{"formula": "Ta6Mo5Pt", "sg": "Immm", "xc": "DFT-r2SCAN", "reflectance (450 nm) [%]": 54, "reflectance (550 nm) [%]": 60, "reflectance (633 nm) [%]": 62, "reflectance (650 nm) [%]": 62}
{"formula": "PaRuZn2", "sg": "P21/m, monoclinic", "xc": "DFT-r2SCAN", "reflectance (450 nm) [%]": 51, "reflectance (550 nm) [%]": 53, "reflectance (633 nm) [%]": 57, "reflectance (650 nm) [%]": 58}
{"formula": "BaGe2Mn3", "sg": "P63/mmc, hexagonal", "xc": "DFT-r2SCAN", "reflectance (450 nm) [%]": 36, "reflectance (550 nm) [%]": 40, "reflectance (633 nm) [%]": 37, "reflectance (650 nm) [%]": 38}
{"formula": "Sc4Pd3Au", "sg": "R-3m", "xc": "DFT-r2SCAN", "reflectance (450 nm) [%]": 21, "reflectance (550 nm) [%]": 37, "reflectance (633 nm) [%]": 60, "reflectance (650 nm) [%]": 62}
{"formula": "Al4Pt13Y6", "sg": "Im-3m, cubic", "xc": "DFT-r2SCAN", "reflectance (450 nm) [%]": 42, "reflectance (550 nm) [%]": 48, "reflectance (633 nm) [%]": 53, "reflectance (650 nm) [%]": 56}
{"formula": "AlCoMnNi", "sg": "F-43m, cubic", "xc": "DFT-r2SCAN", "reflectance (450 nm) [%]": 45, "reflectance (550 nm) [%]": 51, "reflectance (633 nm) [%]": 50, "reflectance (650 nm) [%]": 49}
{"formula": "Ca2PtAl3", "sg": "P63/mmc", "xc": "DFT-r2SCAN", "reflectance (450 nm) [%]": 56, "reflectance (550 nm) [%]": 51, "reflectance (633 nm) [%]": 55, "reflectance (650 nm) [%]": 55}
{"formula": "Pt5Y3", "sg": "Cmmm, orthorhombic", "xc": "DFT-r2SCAN", "reflectance (450 nm) [%]": 48, "reflectance (550 nm) [%]": 54, "reflectance (633 nm) [%]": 60, "reflectance (650 nm) [%]": 62}
{"formula": "BaIn2Sn6", "sg": "Immm, orthorhombic", "xc": "DFT-r2SCAN", "reflectance (450 nm) [%]": 65, "reflectance (550 nm) [%]": 66, "reflectance (633 nm) [%]": 64, "reflectance (650 nm) [%]": 64}
{"formula": "Ag2Au4CaSn", "sg": "R-3m, rhombohedral", "xc": "DFT-r2SCAN", "reflectance (450 nm) [%]": 74, "reflectance (550 nm) [%]": 73, "reflectance (633 nm) [%]": 73, "reflectance (650 nm) [%]": 73}
{"formula": "AuPt2Zn7", "sg": "P3m1, trigonal", "xc": "DFT-r2SCAN", "reflectance (450 nm) [%]": 60, "reflectance (550 nm) [%]": 78, "reflectance (633 nm) [%]": 85, "reflectance (650 nm) [%]": 85}
{"formula": "Li2RhGa", "sg": "F-43m", "xc": "DFT-r2SCAN", "reflectance (450 nm) [%]": 59, "reflectance (550 nm) [%]": 65, "reflectance (633 nm) [%]": 67, "reflectance (650 nm) [%]": 67}
{"formula": "CoNi", "sg": "R-3m, rhombohedral", "xc": "DFT-r2SCAN", "reflectance (450 nm) [%]": 64, "reflectance (550 nm) [%]": 64, "reflectance (633 nm) [%]": 67, "reflectance (650 nm) [%]": 68}
{"formula": "ullmannite-type PdSSb", "sg": "P213, cubic", "xc": "DFT-r2SCAN", "reflectance (450 nm) [%]": 41, "reflectance (550 nm) [%]": 38, "reflectance (633 nm) [%]": 48, "reflectance (650 nm) [%]": 49}
{"formula": "Mg2Sc3Zn2", "sg": "C2/m, monoclinic", "xc": "DFT-r2SCAN", "reflectance (450 nm) [%]": 49, "reflectance (550 nm) [%]": 52, "reflectance (633 nm) [%]": 54, "reflectance (650 nm) [%]": 54}
{"formula": "Y2InN", "sg": "R-3m", "xc": "DFT-r2SCAN", "reflectance (450 nm) [%]": 39, "reflectance (550 nm) [%]": 46, "reflectance (633 nm) [%]": 50, "reflectance (650 nm) [%]": 49}
{"formula": "Ge2LaPtZn", "sg": "I-4m2, tetragonal", "xc": "DFT-r2SCAN", "reflectance (450 nm) [%]": 51, "reflectance (550 nm) [%]": 50, "reflectance (633 nm) [%]": 50, "reflectance (650 nm) [%]": 50}
{"formula": "As2BaNiPd", "sg": "I-4m2, tetragonal", "xc": "DFT-r2SCAN", "reflectance (450 nm) [%]": 33, "reflectance (550 nm) [%]": 27, "reflectance (633 nm) [%]": 37, "reflectance (650 nm) [%]": 41}
{"formula": "S6Ta2W", "sg": "C2/m, monoclinic", "xc": "r2SCAN+rVV10", "reflectance (450 nm) [%]": 43, "reflectance (550 nm) [%]": 42, "reflectance (633 nm) [%]": 39, "reflectance (650 nm) [%]": 38}
{"formula": "CoRh3", "sg": "P-6m2, hexagonal", "xc": "DFT-r2SCAN", "reflectance (450 nm) [%]": 73, "reflectance (550 nm) [%]": 74, "reflectance (633 nm) [%]": 76, "reflectance (650 nm) [%]": 75}
{"formula": "Au5Cu2Pd2", "sg": "P-1, triclinic", "xc": "DFT-r2SCAN", "reflectance (450 nm) [%]": 52, "reflectance (550 nm) [%]": 58, "reflectance (633 nm) [%]": 63, "reflectance (650 nm) [%]": 64}
{"formula": "Au2Mg2Y", "sg": "P21/m, monoclinic", "xc": "DFT-r2SCAN", "reflectance (450 nm) [%]": 53, "reflectance (550 nm) [%]": 57, "reflectance (633 nm) [%]": 63, "reflectance (650 nm) [%]": 64}
{"formula": "HfInNZr2", "sg": "P4/mmm, tetragonal", "xc": "DFT-r2SCAN", "reflectance (450 nm) [%]": 58, "reflectance (550 nm) [%]": 52, "reflectance (633 nm) [%]": 44, "reflectance (650 nm) [%]": 43}
{"formula": "Ir2Mg6Pt", "sg": "P-3m1, trigonal", "xc": "DFT-r2SCAN", "reflectance (450 nm) [%]": 48, "reflectance (550 nm) [%]": 52, "reflectance (633 nm) [%]": 59, "reflectance (650 nm) [%]": 59}